Calculated properties

With LAK, we obtain for interstitial O in a stack of amorphous HfO2 between W(110) electrodes (1.2 Å from the electrode's outer plane at interface 1, 8.8×10¹³ per cm²) (remark: one site in one model; includes a wider rearrangement of the stack; only its sign was checked against measurements) a ΔΦB,n (> 0 when the effective work function increases) of 0.03 eV.
Calculations on the reaction MoO2(CH3C(O)CC(CH3)O)(acac)* → MoO2(acac)* + CH3C(O)CC(CH3)O* on Mo(110) (acac: acetylacetonate) with harmonic transition-state theory on r2SCAN+rVV10//rev-vdW-DF2 (remark: the same calculation in rev-vdW-DF2 missed its lab check on barriers; close to its periodic image, so may depend on the cell's size; the barrier may be too low, as DFT didn't follow the whole path; the barrier may be far too high, as the path may not begin at the reactant's lowest pose) yield a base-10 logarithm of the forward reaction rate constant in s⁻¹ at 200 °C of 3.7, a base-10 logarithm of the forward reaction rate constant in s⁻¹ at 300 °C of 5.4 and a base-10 logarithm of the forward reaction rate constant in s⁻¹ at 400 °C of 6.6.
Calculations on the reaction SiH4(g) → SiH3* + H* (dissociative adsorption; SiH3 goes to the Ge atom and H to the Si atom) at two neighbouring rebonded atoms at a step's foot (bare Si and bare Ge) on otherwise H-saturated Si(001)(2×1) containing rebonded SB steps (periodic surface cell, 4.73 nm²) with r2SCAN+rVV10 yield a difference in zero-point energy between the transition state and the adsorbed state of -0.04 eV, a change in the transition-state energy on including ZPE, versus separated reactants of -0.01 eV, a zero-point energy correction to the adsorption energy before reaction of 0.03 eV and a zero-point vibrational energy (ZPVE) correction to the reaction energy of the product relative to the separated reactants of 0.05 eV.
With B2GP-PLYP-D3(BJ)//ωB97X-D3(BJ), we obtain for the gas-phase dissociation InF3(thf) → InF3 + THF (thf: tetrahydrofuran) (remark: not checked against measurements) a bond cleavage energy at 0 K of 1.41 eV.
Calculations on HfO₂ (polar orthorhombic Pca2₁) doped with Fe on 6.25% of the cation sublattice and charge-balanced by vacancies on 1.56% of O sites (no applied stress, Hf₃₀Fe₂O₆₃ quasirandom supercell (one configuration), homogeneous reversal via polar-spacer layer interchange) with PBEsol (remark: not checked against measurements) yield a ΔE between final and initial polarization states, E_final − E_initial, with dopants kept on their original sites of 12.7 meV per formula unit and a spontaneous polarisation along c, taken as half the switched charge of 50.4 μC cm⁻².
Calculations on the gas-phase dissociation MoO2Et⁻ (rearranged) → Mo(O)Et⁻ + O with ωB97M-V//ωB97X-D3(BJ) (remark: not checked against measurements; a ground state's spin is unsure) yield a D(0 K) of 8.35 eV.
Calculations on *CH₂OH → *CH₂ + *OH on the Si-terminated (110) facet of Mo₃Si with harmonic transition-state theory on optB88-vdW//rev-vdW-DF2 (remark: the same calculation in rev-vdW-DF2 missed its lab check on barriers) yield a base-10 logarithm of the forward reaction rate constant in s⁻¹ at 200 °C of 8.7, a base-10 logarithm of the forward reaction rate constant in s⁻¹ at 300 °C of 9.5, a base-10 logarithm of the forward reaction rate constant in s⁻¹ at 400 °C of 10.1 and a log10 of the backward rate constant in site⁻¹ s⁻¹ at 300 °C and unit coverages of 0.9.
Calculations on the reaction cyclo[CH(SiH2)CHCHCHCH]* → cyclo[CH(SiH)CHCHCHCH]* + H* on Si-terminated TiSi(210) (axes b < c < a) with rev-vdW-DF2 yield a Si-H bond length in the transition state (breaking bond) of 2.12 Å, a transition-state imaginary-mode wavenumber with immobile slab atoms, sign dropped of 791 cm^-1, a transition-state net Bader charge of the adsorbate of -0.68 e and a zero-point energy contribution to the forward activation barrier of -0.11 eV.
Calculations on an O atom (bonded to 2 In and 2 Zn at 1.98 to 2.26 Å) in amorphous 3:1:2 indium-gallium-zinc oxide (pristine structure from quench run 7) with r²SCAN (remark: such values missed their lab check; a learned potential made the glass) yield a C_Q(¹⁷O) of 2.19 MHz and an asymmetry parameter η of the electric field gradient tensor of 0.76.
Calculations on the 13 O atoms (those within 4 Å of the defect) at an O vacancy holding one H (charge +1; as H on metal; the missing O was bonded to 1 In and 2 Ga; nearest metals Ga at 2.0 Å, In at 2.0 Å, Ga at 2.4 Å, Ga at 3.5 Å and Zn at 3.5 Å) in amorphous 2:3:1 indium-gallium-zinc oxide with r²SCAN (remark: not checked against measurements; a learned potential made the glass; without the cell's charged background, about 0.2 eV higher per unit of positive charge) yield a site-averaged initial-state O 1s CLBE shift relative to the same sites without the defect of 0.12 eV.
With LAK, we obtain for cubic Ni-Ta-Ga compound Ni₂TaGa in Fm-3m (r2SCAN lattice parameters and atomic positions) (remark: the lattice has imaginary phonons at 295 K in one or more functionals) a ρ₀λ figure of merit in the constant-mean-free-path approximation of 12.5 ×10⁻¹⁶ Ω m².
With ωB97M-V/SMD//B3LYP-D4, we obtain for the aqueous cleavage of the Si-F bond of Si(OH)3-F by water (helped by F⁻) (3 further explicit waters, etchant at 1 mol/L, associative path) (remark: this method missed its lab check; the vibrations don't confirm a saddle) a ΔG‡(TS2, H transfer) measured from the separated reactants at 25 °C of 32.5 kJ/mol.
Calculations on an In atom (neighbours O at 2.06, 2.08, 2.14 and 2.26 Å; nearest metal Zn at 2.99 Å; 3.03 Å from the defect) with the most spin in its sphere at an O vacancy holding one H (charge 0; as H on metal; the missing O was bonded to 1 In and 2 Zn; nearest metals Zn at 1.8 Å, Zn at 2.2 Å, Zn at 2.8 Å, In at 3.0 Å and Zn at 3.3 Å) in amorphous 1:1:2 indium-gallium-zinc oxide with r²SCAN (remark: a learned potential made the glass; it may ionize in a larger cell; this form is never the stable one in HSE06) yield an atomic s spin population ρs in the PAW sphere of 0.079 electrons, a p-projected spin density integrated over the atomic PAW sphere of 0.058 electrons and a d contribution to the atomic spin moment inside the PAW sphere of 0.017 electrons.
With rev-vdW-DF2, we obtain for the elementary step SiN(C(CH₃)(NCH₃))(CH₃)* → Si* + Me-amd* over Cu(111) (Me-amd: N,N'-dimethylacetamidinate) (remark: this method missed its lab check) an activation barrier relative to the adsorbed reactant of 0.60 eV.
Calculations on Zn(Ga) in monoclinic indium gallium zinc oxide (InGaZnO₄) in P2/m (ordered cations, ground-state configuration in each charge state) with HSE06 (remark: not checked against measurements) yield an ε(0/-) − Ev of 0.65 eV, a d(ET − EV)/dp, 0/-1 level of -11 meV/GPa and a pressure coefficient of the (0/-1) transition level relative to the conduction band, as depth below the CBM of 34 meV/GPa.
Calculations on the gas-phase reaction Y(NHMe)3 → Y(NHMe)2 + NHMe with r2SCAN-D4//PBE0-D3(BJ) (remark: not checked against measurements) yield a bond dissociation enthalpy, ΔH_298 of 345.1 kJ/mol.
With LAK on r2SCAN geometries, we obtain for a Ga atom (bonded to 5 O at 1.84 to 2.28 Å) in amorphous form of Ga₂O₃ (pristine structure from quench run 1) (remark: such values missed their lab check; a learned potential made the glass; the sign means little, as η is near 1) a quadrupole interaction constant C_Q of the ⁷¹Ga nucleus of -21.6 MHz.
Calculations on atomic N adsorbed on bare NiAl(110) (coverage 1.08 per nm²) with r2SCAN+rVV10 (remark: a bond of the surface opens) yield an adsorption-induced deformation energy of the surface of 0.58 eV, an E_int between the deformed adsorbate and surface of -5.90 eV, a nonlocal dispersion component of E_ads of -0.11 eV, a zero-point vibrational energy difference upon adsorption of 0.09 eV and a maximum adsorbate vibrational wavenumber (harmonic approximation) of 670 cm^-1.
Calculations on the gas-phase dissociative electron attachment e⁻ + AsMe3 → AsMe2⁻ + CH3 with B2GP-PLYP-D3(BJ)//ωB97X-D3(BJ) (remark: not checked against measurements) yield a thermochemical threshold at 0 K of 2.07 eV.
Calculations on the dissociation of SiI₃N(C(CH₃)(NCH(CH₃)₂))(CH(CH₃)₂)* into SiI₂N(C(CH₃)(NCH(CH₃)₂))(CH(CH₃)₂)* and I* on the Si-terminated CoSi₂(111) surface with rev-vdW-DF2 yield a Si-I bond length in the transition state (breaking bond) of 2.98 Å, a transition-state imaginary-mode wavenumber with immobile slab atoms, sign dropped of 38 cm^-1, a transition-state net Bader charge of the adsorbate of -0.15 e and a zero-point energy contribution to the forward activation barrier of -0.03 eV.
With r2SCAN+rVV10, we obtain for the reaction Ru(EtCp)2 → C14H17Ru* + H* (by C-H scission; Ru(EtCp)2 = bis(ethylcyclopentadienyl)ruthenium) at a full inhibitor layer of butylphosphonic acid (bound by BuPO3H2 → PC4H10O3* + ½ H2; 5.4 per nm²) on W (110), bare (simulation cell cross-section 1.48 nm²) (remark: not checked against measurements; a structure isn't fully relaxed; from a constrained structure, not a true saddle; the inhibitors move aside, over an unknown barrier) an energy of the transition state with respect to the separated reactants of 5.59 eV, an activation barrier relative to the adsorbed state of 6.18 eV and a ΔETS = ETS(with inhibitor) − ETS(without inhibitor), best site on each surface of 9.61 eV.
Calculations on the aqueous oxidation of the Si-C bond of SiF3-CH3 (a cluster model of a low-k organosilicate) by HO2⁻ (3 additional explicit water molecules, 1 M etchant, stepwise oxidation) with ωB97M-V/C-PCM//B3LYP-D4 (remark: this method missed its lab check; the change with temperature is unreliable; B3LYP-D4 and ωB97M-V disagree, so the saddle may be misplaced; probably too high, as this functional overestimates saddles with a long O-O bond) yield a log10 of the Eyring rate constant per bond (s⁻¹) at 80 °C and 1 M etchant of -7.4.
Calculations on polar orthorhombic (Pca21) ZrO2 with Se on 1.56% of the anion sites (Zr₃₂O₆₃Se supercell, cell shape and volume relaxed to zero stress) with HSE06 (remark: not checked against measurements) yield a bulk modulus (Voigt–Reuss–Hill average) of 197 GPa and a Hill average of the shear modulus, μH of 103 GPa.
With PBEsol ΔSCF on r2SCAN geometries, we obtain for Nᵢ in zinc-blende GaAs (charge -1, atom: N with 1 As at 1.84 Å and 2 Ga at 1.87 to 1.91 Å, part of the defect) (remark: such values missed their lab check; one k-point can split like atoms by about 0.3 eV) a N 1s core-level shift with respect to N_As in the 0 charge state of -1.73 eV.